Calculated properties

Q: What does r²SCAN+rVV10 give for LaPdBi2 [#129]?
A: The Re(ε) at 633 nm is 2.1 and the imaginary permittivity ε″ at 633 nm is 13.

Q: What does r2SCAN give for TiFeIr4Zn2 [#123]?
A: The Re(ε) at 633 nm is 15 and the imaginary permittivity ε″ at 633 nm is 31.

Task: estimate the r2SCAN result for BaCu2GaSn [#129].
Answer: Re(ε) at 633 nm -10 and imaginary permittivity ε″ at 633 nm 16

Q: What does r2SCAN give for La4Mg5Ge6 [#36]?
A: The Re(ε) at 633 nm is 13 and the imaginary permittivity ε″ at 633 nm is 23.

Q: What does r²SCAN+rVV10 give for BaSrPt [#12]?
A: The Re(ε) at 633 nm is -3.4 and the imaginary permittivity ε″ at 633 nm is 6.7.

Q: What does r2SCAN give for La3Mg3Pt2Cu [P-62m]?
A: The Re(ε) at 633 nm is -8.8 and the imaginary permittivity ε″ at 633 nm is 17.

Q: What does r2SCAN give for HfTiMoCu [F-43m]?
A: The Re(ε) at 633 nm is -3.4 and the imaginary permittivity ε″ at 633 nm is 24.

Q: What does r²SCAN+U give for Ba2NiO4 [I4/mmm]?
A: The Re(ε) at 633 nm is 2.7 and the imaginary permittivity ε″ at 633 nm is 4.1.

Q: What does r2SCAN give for Sr2Au3Ga4Sb [#115]?
A: The Re(ε) at 633 nm is -5.8 and the imaginary permittivity ε″ at 633 nm is 17.

Q: What does r2SCAN give for HfTi2Si [#63]?
A: The Re(ε) at 633 nm is -3.2 and the imaginary permittivity ε″ at 633 nm is 19.

Task: estimate the r²SCAN+rVV10 result for Na2Ag2HfTe4 [C2/m].
Answer: Re(ε) at 633 nm 12 and imaginary permittivity ε″ at 633 nm 9.8

Task: estimate the r2SCAN result for Ba2Ag7Zn2 [#12].
Answer: Re(ε) at 633 nm -11 and imaginary permittivity ε″ at 633 nm 7.6

Task: estimate the r2SCAN result for Sr2Zn3Ge [#69].
Answer: Re(ε) at 633 nm -9.7 and imaginary permittivity ε″ at 633 nm 12

Task: estimate the r²SCAN+rVV10 result for AsTeSe3 [#11].
Answer: Re(ε) at 633 nm 13 and imaginary permittivity ε″ at 633 nm 24

Q: What does r2SCAN give for Ti2NbMo [#216]?
A: The Re(ε) at 633 nm is -1.7 and the imaginary permittivity ε″ at 633 nm is 22.

Task: estimate the r2SCAN result for CrFe2Ir [#139].
Answer: Re(ε) at 633 nm 4.8 and imaginary permittivity ε″ at 633 nm 30